bare Co(0001), surface Co atom (bonded to 9 Co, and to Si of the adsorbate; level with the adsorbate-free surface's top heavy atom; one of 3 alike) beside reacted SiH2I2 (split into SiH (on Co), H (on Co) and 2 × I (on Co)), coverage 1.19 per nm² by r2SCAN ΔSCF on r2SCAN+rVV10 geometries (remark: its lab check passed, but had no case like this; its calibration, in a metal, may not carry over; other products may be lower; about the mean of a spin-split line) -> core-level Co 2p3/2 binding energy (from the Fermi level, calibrated to one measured line) 778.33 eV
adsorbate-free CoSi2(111) cut to expose an intact Si-Co-Si sandwich layer, surface Co atom (bonded to 7 Si, and to Ti of the adsorbate; 0.4 Å below the adsorbate-free surface's top heavy atom) beside intact adsorbed TiCl4, θ = 0.91 nm⁻² by r2SCAN ΔSCF on r2SCAN+rVV10 geometries (remark: its lab check passed, but had no case like this; its calibration, in a metal, may not carry over; at best metastable, as a reacted form is lower) -> core-level Co 2p3/2 binding energy (from the Fermi level, calibrated to one measured line) 778.78 eV